Computed values

Within HSE06 hybrid DFT, a Si dangling bond (backed by two O and one Si) with B in place of the Si near the interface of SiO2 on Si(111) (d_int = 1.4 Å (in a-SiO2, from interface #1)) (remark: one site in one model) is found to have a net magnetic moment (spin only) in charge state 0 of 0.00 μ_B, a nearest-neighbour distance of the B atom (B–O), q = 0 of 1.364 Å and an IAO charge on the boron atom (q = 0) of 0.40 e.
A Rh atom occupying a Zn lattice site in cubic zinc telluride was studied in DD-RSH-CAM (remark: this charge state isn't settled), where its r_min(Rh–Te), charge state q = +1 equals 2.60 Å, its off-center displacement of Rh (charge state +1) equals 0.05 Å, its r_min(Rh–Te), charge state q = 0 equals 2.63 Å, its off-center displacement of Rh (charge state 0) equals 0.06 Å, its r_min(Rh–Te), charge state q = -1 equals 2.61 Å and its off-center displacement of Rh (charge state -1) equals 0.27 Å.
an isolated Pt adatom on Cu(110) under 1.5% biaxial tensile strain was studied in transition-state theory on PBEsol with r²SCAN+rVV10's prefactor (remark: not checked against measurements), where its single-path hopping rate in the second most favorable direction at 25 °C equals 3.6e-23 s⁻¹, its single-path hopping rate in the second most favorable direction at 100 °C equals 3.4e-16 s⁻¹, its single-path hopping rate in the second most favorable direction at 250 °C equals 3.1e-08 s⁻¹ and its single-path hopping rate in the second most favorable direction at 400 °C equals 0.00079 s⁻¹.
Within r²SCAN+rVV10, PH3 adsorbate on a bare m-ZrO2(001) slab (undissociated, 0.93 molecules/nm²) (remark: the surface is metastable, as it has a lower form) is found to have a total Bader charge summed over the adsorbate atoms, net of nuclear charge of 0.07 e and a ΔE_vac on adsorption of -0.62 eV.
Within ωB97M-V//ωB97X-D3(BJ) (ωB97X-V for some structures), the vapor-phase ligand metathesis of WH3(O)F with SiH4 giving WH4(O) and SiH3F (remark: not checked against measurements; the saddle lies below the separated products) is found to have an enthalpy barrier at 298 K with respect to the free reactants on the singlet potential energy surface of 50.8 kJ mol⁻¹.
A S atom occupying a N lattice site neighboring a Si atom occupying a B lattice site in cubic boron nitride (charge 0, atom: N with 2 B at 1.42 Å and 1 Si at 1.64 Å, 1.6 Å from the defect) was studied in r2SCAN meta-GGA, where its N Bader charge q (ground state) equals -2.20 e and its N Bader charge variation ΔQ with respect to the perfect lattice equals -0.01 e.
The band of the antisymmetric Mo-F stretch of F bonded to Al and Mo (mixed with the motion of the slab's own bonds; 2 modes per cell) at the reacting site after the step MoF6 → MoF5* + F* on clean Al(111) (A_cell = 1.1 nm²) was studied in rev-vdW-DF2 (remark: the product may have lower forms), where its average length of the stretching bonds equals 2.153 Å.
Within rev-vdW-DF2, an adlayer of Al(CH3) on Al-terminated D023-ZrAl3(110) (1.47 nm² cell) (remark: not checked against measurements; lies above a mixture of thinner and denser layers in rev-vdW-DF2) is found to have an E_form per adsorbate (mean, 2.7 nm⁻², reference states Al(s), CH4(g), H2(g)) of 0.16 eV.
Within r²SCAN with half a core hole, an O atom (of a hydroxyl; neighbours Zn at 2.09 Å (which has 4 O), In at 2.16 Å (6 O), Zn at 2.18 Å (6 O); H at 0.977 Å; 0.98 Å from the defect) at interstitial H (charge +1; as a hydroxyl; nearest metals Zn at 2.4 Å, Zn at 2.6 Å, In at 2.7 Å, In at 2.7 Å and In at 2.8 Å) in amorphous oxide with a metal composition of In:Ga:Zn = 2:2:1 (1 eV smearing, energy calibration from the experimental ZnO peak position) (remark: not checked against measurements; a learned potential made the glass) is found to have a X-ray absorption cross-section σ at O K-edge peak 1 of 4 of 0.99 Mb, an absolute height of the 2nd of 4 peaks in the oxygen K-edge absorption spectrum of 1.17 Mb, a maximum cross-section of the 3rd of 4 peaks in the O K-edge absorption spectrum of 1.05 Mb and a photoabsorption cross-section σ at O K-edge peak 4 of 4 of 0.50 Mb.
S on C's site next to interstitial C in 4H-SiC [P63mc] (4H polytype, charge +1, spin 1/2, on the hexagonal site of C, about C1 symmetry, nucleus: Si with 4 C at 1.73 to 1.89 Å, 1.73 Å from the atom with the most spin) was studied in DD-PBE0 on HSE06 geometries, where its integrated spin magnetization in the atom's Voronoi volume equals 0.020 electrons.
A Zn atom (bonded to 4 O at 1.91 to 2.08 Å) in amorphous oxide with a metal composition of In:Ga:Zn = 4:1:1 (melt-quench model no. 5, without defects) was studied in r²SCAN with semicore states (remark: such values missed their lab check; a learned potential made the glass), where its C_Q(⁶⁷Zn) equals 23.0 MHz.
Within r²SCAN-D4//ωB97X-D3(BJ), the vapor-phase ligand metathesis of HfI4 with SiH(CH3)3 giving HfHI3 and SiI(CH3)3 (remark: not checked against measurements) is found to have an enthalpy barrier at 298 K with respect to the free reactants on the singlet potential energy surface of 95.7 kJ mol⁻¹.
Within PBEsol on HSE06 geometries, a Be atom occupying a Ga lattice site neighboring a Mn atom occupying a Ga lattice site in hexagonal gallium mononitride (charge +1, spin 1, about Cs symmetry, nucleus: Ga with 4 N at 1.92 to 2.04 Å, 3.19 Å from the atom with the most spin, mean of 2 alike) is found to have an e²qQ/h for ⁶⁹Ga of 26.6 MHz and an integrated spin magnetization in the atom's Voronoi volume of 0.012 electrons.
The band of the scissor of NH2 bonded to Si (4 modes per cell) at the reacting site before the step N-H* + HfCl4 → N-HfCl3* + HCl on β-Si3N4(0001) with NH2 and NH coverages of 6.0 and 6.0 nm⁻² (A_cell = 1.5 nm²) was studied in DFT (PBEsol) (remark: not checked against measurements; rough, from few k-points), where its in-plane infrared intensity Ix + Iy per cell equals 31 km/mol.
The band of the N-C stretch of CH3 bonded to N (mixed with the N-C stretch of CH2 bonded to C and N; C-C stretch of CH3 bonded to C; the higher in wavenumber of 2 such; 2 modes per cell) at the reacting site after the step Ge-H* + Hf(NEtMe)4 → Ge-Hf(NEtMe)3* + HNEtMe on (2×1)-reconstructed Ge(100) surface with each dimer atom capped by a single H (A_cell = 1.3 nm²) was studied in r²SCAN+rVV10 (remark: the product may have lower forms), where its average length of the stretching bonds equals 1.452 Å, its axial component of the bond's Cartesian interatomic force constant equals 19.1 eV/Å² and its relative contribution of the named vibration to the band equals 34 %.
An O atom (bonded to 2 Ga and 1 Zn at 1.80 to 2.14 Å) in amorphous oxide with a metal composition of In:Ga:Zn = 1:4:1 (melt-quench model no. 6, without defects) was studied in r²SCAN with semicore states (remark: such values missed their lab check; a learned potential made the glass), where its ¹⁷O quadrupole coupling C_Q (eQV_zz/h) equals -4.74 MHz.
The band of the skeletal bend at N bonded to two C and Mo (mixed with the Mo-N stretch of N bonded to two C and Mo; one mode per cell) at the reacting site after the step O-H* + Mo(NtBu)2(NMe2)2 → O-Mo(NtBu)2(NMe2)* + HNMe2 on (101) surface of α-cristobalite SiO2 with 4.9 Q³ silanols/nm² (A_cell = 1.6 nm²) was studied in r²SCAN+rVV10 (remark: such values missed their lab check in r2SCAN+rVV10; the product may have lower forms), where its harmonic frequency ω equals 334 cm^-1 and its harmonic wavenumber after deuteration (H → D) equals 291 cm^-1.
An O atom (bonded to 4 Zn at 1.88 to 2.13 Å) in In-Zn-O in the amorphous phase (In:Zn at. ratio 1:5) (melt-quench model no. 4, without defects) was studied in LAK on r²SCAN geometries (remark: such values missed their lab check; a learned potential made the glass), where its ¹⁷O quadrupole coupling C_Q (eQV_zz/h) equals 3.42 MHz.
C_As at the As core of the 30° Shockley partial dislocation in aluminium arsenide [#216] (Burgers vector 1/6⟨112⟩, line along ⟨110⟩, glide plane (111), core structure: glide set, with its core atoms paired along the line, one defect per 16.1 Å of line) was studied in HSE06 on r²SCAN geometries (remark: the same calculation in r2SCAN missed its lab check in Si; includes the potential of a charged line, which depends on the cell), where its dislocation binding energy of the defect with charge -1, positive if attractive equals 0.63 eV.
The etch step *Ga + *OH + HCl(g) + H2O(g) → *Ga-Cl + H2O(g) + H2O(g) (HCl turning OH into H2O, with H2O as the proton's relay) on GaAs(110), with one OH on each top Ga and one H on each top As (1.35 nm² cell) was studied in r²SCAN+rVV10 (remark: not checked against measurements; the surface is metastable, as it has a lower form), where its joint adsorption energy of both molecules prior to reaction, with negative values for bound states equals -1.16 eV, its ΔE (separated reactants → separated products) equals -0.43 eV, its reaction energy from the separated reactants to the separated products, at the best site found equals -0.80 eV and its reaction energy with products still adsorbed, relative to the separated reactants equals -1.84 eV.
An In atom (neighbours O at 2.14, 2.17, 2.24, 2.26 and 2.28 Å; H at 1.83 Å; nearest metal Ga at 3.01 Å; 1.83 Å from the defect) at an O vacancy holding one H (charge 0; as H on metal; the missing O was bonded to 3 In; nearest metals In at 2.0 Å, In at 2.1 Å, In at 2.1 Å, Ga at 3.5 Å and In at 3.8 Å) in amorphous oxide with a metal composition of In:Ga:Zn = 3:1:1 was studied in r2SCAN meta-GGA (remark: a learned potential made the glass; it may ionize in a larger cell; this form is never the stable one in HSE06), where its s-orbital spin population in the atom's PAW sphere equals 0.004 electrons, its p-electron spin moment of the atom within its PAW sphere equals 0.006 electrons and its l = 2 spin population in the atom's PAW augmentation sphere equals 0.004 electrons.
Within TASK on r²SCAN+rVV10 geometries, 2H-MoS2 (P63/mmc) with a substitutional As_S density of 5.8×10²⁰ cm⁻³ (1.56% of the S sublattice) (bulk layered host at its undoped r2SCAN+rVV10 lattice constants, regularly spaced neutral dopants, without spin-orbit effects) (remark: the same calculation in HSE06 missed its lab check) is found to have an optical effective mass along c of the undoped host in the rigid-band approximation at the same hole concentration of 1.05 m0 and an optical (conductivity) effective mass of holes normal to the c axis (undoped host, RBA, same carrier density) of 0.727 m0.
Within G0W0@ωB97X-D3(BJ)//ωB97X-D3(BJ), gaseous SnF(NH2)2 (name: diamidofluorotin) (remark: not checked against measurements) is found to have an ionization energy of occupied level 1, counted from the highest, degenerate levels grouped of 8.6 eV, an ionization energy of occupied level 2, counted from the highest, degenerate levels grouped of 9.9 eV, an ionization energy of occupied level 3, counted from the highest, degenerate levels grouped of 10.5 eV, an ionization energy of occupied level 4, counted from the highest, degenerate levels grouped of 10.6 eV, an ionization energy of occupied level 5, counted from the highest, degenerate levels grouped of 11.4 eV and an ionization energy of occupied level 6, counted from the highest, degenerate levels grouped of 12.7 eV.
Within rev-vdW-DF2//r²SCAN+rVV10, the etch step (*Si)Si(OH)3 + H2O(g) + NH3(g) → *SiH + NH3(g) + Si(OH)4(g) (H2O breaking the last Si-Si back bond, with NH3 as the proton's relay; once the site has reacted with 2 H2O) on Si(110) with a monolayer of H (one on each outermost Si atom) (1.25 nm² slab model) (remark: not checked against measurements) is found to have a simultaneous adsorption energy of both reactant molecules (below zero when bound) of -1.05 eV.